According to DD-RSH-CAM, a Fe atom occupying a Ga lattice site (Fe<sub>Ga</sub>) in wurtzite gallium nitride has a minimum Fe–N interatomic distance in charge state +1 of 1.94 angstrom, an iron displacement from the lattice site in the +1 charge state of 0.01 angstrom, a minimum Fe–N interatomic distance in charge state 0 of 1.96 angstrom, an iron displacement from the lattice site in the 0 charge state of 0.01 angstrom, a minimum Fe–N interatomic distance in charge state -1 of 2.04 angstrom and an iron displacement from the lattice site in the -1 charge state of 0.01 angstrom. According to DD-RSH-CAM, a Fe atom occupying an Y lattice site (Fe<sub>Y</sub>) in YAl<sub>3</sub>N<sub>4</sub> (Cm) (ordered alloy) has a minimum Fe–N interatomic distance in charge state +3 of 1.88 angstrom, an iron displacement from the lattice site in the +3 charge state of 0.10 angstrom, a minimum Fe–N interatomic distance in charge state +1 of 1.91 angstrom, an iron displacement from the lattice site in the +1 charge state of 0.11 angstrom, a minimum Fe–N interatomic distance in charge state 0 of 1.93 angstrom and an iron displacement from the lattice site in the 0 charge state of 0.03 angstrom. At the HSE06 level, interstitial Fe (Fe<sub>i</sub>) in ordered Ga<sub>0.125</sub>Al<sub>0.875</sub>N (Cm) (ordered alloy) shows a minimum Fe–N interatomic distance in charge state +3 of 1.98 angstrom, a minimum Fe–N interatomic distance in charge state +2 of 2.08 angstrom, a minimum Fe–N interatomic distance in charge state +1 of 2.06 angstrom, a minimum Fe–N interatomic distance in charge state 0 of 1.97 angstrom and a minimum Fe–N interatomic distance in charge state -2 of 1.87 angstrom.